Computed values

| Crystal | Space group | Method | Remark | Formation energy referenced to the P63/mmc phases of HfS and FeS [meV/atom] |
|---|---|---|---|---|
| FeHf₅S₆ | #162 | PBEsol | not the ground state; doubtful: the cell and its end members may not have kept one structure | 52.16 |
| HfFeS2 | P-31m | HSE06 | not the ground state; doubtful: the cell and its end members may not have kept one structure | -209.0 |
| Fe₅HfS₆ | #162 | PBEsol | not the ground state; doubtful: the cell and its end members may not have kept one structure | 28.59 |